Simulation summary

BaSr₂Hf₃O₉ (P3̄m1)
functional: MACE-MPA-0+D3(BJ) (machine-learned potential)
elastic stiffness c44: 110.5 GPa
Poisson's ratio (Hill): 0.252
polycrystalline longitudinal sound velocity: 6.235 km s⁻¹
speed of sound (shear waves, polycrystal): 3.590 km s⁻¹
Debye temperature derived from elastic moduli: 490.1 K

Al4SbAs3 (P3m1)
functional: GFN1-xTB (tight binding)
remark: without LO-TO splitting
highest-frequency Γ mode without LO–TO splitting: 404 cm⁻¹

HfTiS₄, sheet, biaxially strained in plane by +3%
functional: vdW-DF-cx
ionization energy: 6.22 eV

ZrRh (Pm-3m)
functional: MACE-MPA-0 (machine-learned potential)
shear modulus (VRH average): 30.92 GPa
Hill Young's modulus E_H: 87.15 GPa
elastic stiffness c11: 190.8 GPa
elastic stiffness c12: 144.8 GPa
elastic stiffness c44: 37.71 GPa
Poisson's ratio (Hill): 0.409

cubic barium metatitanate, under an applied pressure of 4 GPa
functional: DFT (PBEsol)
shear modulus (VRH average): 124.3 GPa
Hill Young's modulus E_H: 308.3 GPa
elastic stiffness c12: 121.5 GPa
elastic stiffness c44: 130.8 GPa
Poisson's ratio (Hill): 0.241
measured: BaTiO3 (P4mm) at ambient pressure: shear modulus 37 GPa (298 K), Poisson's ratio 0.34 (ceramic, 298 K, about 99% dense, ultrasonic); BaTiO3 (cubic, Pm-3m) at ambient pressure: Young's modulus 120 GPa (ceramic, above Tc), C12 140 GPa, C44 108 GPa (single crystal, paraelectric phase)

ecandrewsite (zinc metatitanate), +1.2% biaxial strain parallel to (112̄0)
functional: rigid-ion Morse (force field)
atomic volume: 10.5 Å³/atom

Ni₂PAs (C2/m), under an applied pressure of 8 GPa
functional: DFT (PBEsol)
lattice parameter along the a axis: 11.34 Å
b lattice parameter: 3.449 Å
c-axis lattice parameter: 5.966 Å
mass per unit volume: 7.428 g/cm3
avg. NN distance r_NN: 2.268 Å
minimum distance from Ni to its nearest neighbors: 2.225 Å

Ag2TaNbO6 (R3)
functional: DFT (PBE)
CBM effective mass: 0.88 m0

CaCdCl4, sheet, +3% uniaxial strain in its plane, at right angles to a shortest lattice vector, other dimensions held
functional: revPBE+D3
ionization energy: 8.08 eV

GeSiO4 (Cmmm), +2% uniaxial strain along [100]
functional: DFT (r2SCAN)
first-shell Si bond distance (max.): 1.836 Å
mean ε_trans: -0.240 %

Sr₂SnNbO₆ (P4/mmm)
functional: DFT-LDA
electronic DOS in a window of about ±0.2 eV centered on the Fermi energy: 0.329 states/eV per atom

WMoIrPt (Pmm2)
functional: DFT (r2SCAN)
electronic DOS in a window of about ±0.2 eV centered on the Fermi energy: 0.473 states/eV per atom
Fermi-surface average of v_F: 5.718 10⁵ m/s